r2SCAN+rVV10 gives a short-circuited NbN(111)/GaN(0001)/NbN(111) capacitor with a wurtzite film and N-terminated electrodes (8 cation planes thick, rock-salt NbN strained to fit the film, abrupt single-domain model, at the interface that the polarization points away from) (remark: not checked against measurements) an area-normalised count of contacts from film nitrogen to electrode niobium of 11.4 per nm², a minimum distance between N in the film and Nb in the electrode of 2.25 Å, an average N(film)–Nb(electrode) bond length of 2.25 Å, an area-normalised count of contacts from film gallium to electrode niobium of 34.2 per nm², a minimum distance between Ga in the film and Nb in the electrode of 3.42 Å and an average Ga(film)–Nb(electrode) bond length of 3.42 Å.